Simulation summary

Compound; System; Functional; Remark; Solute segregation energy from its most stable site in bulk Mo to the most favourable segregation site (negative for exothermic segregation) [eV]
Ru at the Σ5 (310)[001] symmetric tilt boundary in body-centred cubic Mo; GB solute coverage = 1.27 atoms nm⁻²; r²SCAN; this method missed its lab check; -0.68